Computed values

When an atomic H adlayer on the Si/Ti-terminated C54-TiSi₂(131) surface (a < b < c) (slab area 1.11 × 10⁻¹⁴ cm² per cell) is calculated with rev-vdW-DF2, the WF at 16.3 per nm² is 4.61 eV and the mean Bader charge per adsorbate at 16.3 per nm² is -0.58 e. When a free-standing 1 nm diameter [100] nanowire of Ir (Fm-3m) (21 atoms per repeat) is calculated with RPBE on rescaled r²SCAN geometries (remark: this method missed its lab check on elements' work functions), the workfunction ϕ is 4.99 eV. When single Mo atom on freestanding pristine monolayer 1H-TaS₂ (adsorption configuration, supercell of 48 atoms excluding the adatom) is calculated with rev-vdW-DF2, the work function on the side with the atom is 5.46 eV. When pseudomorphic Pd/TiC(100) with a clean substrate surface (1 ML) is calculated with r²SCAN+rVV10, the vacuum level relative to the Fermi level is 3.55 eV, the nearest-neighbor distance from the first layer to substrate C is 1.99 Å, the QTAIM (Bader) charge per atom of the first layer is -0.20 e, the absolute Hirshfeld spin moment per atom of the top layer is 0.00 μ_B and the surface d-band center vs. E_F, top layer is -2.27 eV. When a free-standing 0.84 nm diameter [100] nanowire of RhSi (P213) (20 atoms per repeat, as Rh10Si10) is calculated with RPBE on rescaled r²SCAN geometries (remark: this method missed its lab check on elements' work functions), the workfunction ϕ is 4.54 eV. We ran r²SCAN+rVV10 on pseudomorphic Co on bare cubic TaN(100) (3 monolayers) (remark: includes a change of the substrate itself; a soft, vacancy-free slab, unlike the real crystal; the slab's layers can slide, which moves energies by 0.2 eV) and found that its vacuum level relative to the Fermi level is 4.41 eV, its nearest-neighbor distance from the first layer to substrate N is 2.00 Å, its QTAIM (Bader) charge per atom of the first layer is -0.07 e, its absolute Hirshfeld spin moment per atom of the top layer is 2.20 μ_B and its surface d-band center vs. E_F, top layer is -2.15 eV. When an inhibitor layer of 1-octanethiol (bound by OctSH → C8H17S* + ½ H2) on bare TiN(100) surface (grafting density 0.6 molecules/nm², 1.78 nm² simulation cell) is calculated with r²SCAN+rVV10, the electronic work function (eWF) is 2.96 eV. We ran r²SCAN+rVV10 on an Pd(110) substrate with a pseudomorphic Fe coating (2 ML film) (remark: the slab's magnetism may be an artefact) and found that its vacuum level relative to the Fermi level is 3.88 eV, its nearest-neighbor distance from the first layer to substrate Pd is 2.65 Å, its QTAIM (Bader) charge per atom of the first layer is 0.33 e, its absolute Hirshfeld spin moment per atom of the top layer is 3.38 μ_B and its surface d-band center vs. E_F, top layer is -1.76 eV. When NiAl (110) surface, bare before adsorption, with 4.3 × 10¹⁴ O atoms/cm² adsorbed (periodic surface cell, 0.92 nm² in area) is calculated with r²SCAN+rVV10 (remark: this method missed its lab check on level shifts), the vacuum level relative to the Fermi level is 5.14 eV and the work function shift with respect to the unmodified surface is 0.27 eV. When an adlayer of Cp on Si-terminated ZrSi2(021) (axes c < a < b) (slab area 1.53 × 10⁻¹⁴ cm² per cell) is calculated with rev-vdW-DF2, the WF at 2.6 per nm² is 4.16 eV, the mean Bader charge per adsorbate at 2.6 per nm² is -0.61 e, the WF at 3.3 per nm² is 4.24 eV, the mean Bader charge per adsorbate at 3.3 per nm² is -0.76 e, the WF at 3.9 per nm² is 4.11 eV and the mean Bader charge per adsorbate at 3.9 per nm² is -0.61 e. When Al(CH₃)-covered Ni(111) (slab area 0.85 × 10⁻¹⁴ cm² per cell) is calculated with rev-vdW-DF2, the WF at 5.9 per nm² is 4.34 eV, the mean Bader charge per adsorbate at 5.9 per nm² is 1.13 e, the WF at 7.1 per nm² is 4.34 eV, the mean Bader charge per adsorbate at 7.1 per nm² is 1.13 e, the WF at 8.3 per nm² is 4.31 eV and the mean Bader charge per adsorbate at 8.3 per nm² is 1.10 e. When an adlayer of acac on Ru(10-15) (1.69 nm² cell, acac: acetylacetonate) is calculated with rev-vdW-DF2 (remark: a forced packing, past saturation), the WF at 4.7 per nm² is 3.33 eV and the mean Bader charge per adsorbate at 4.7 per nm² is -0.64 e.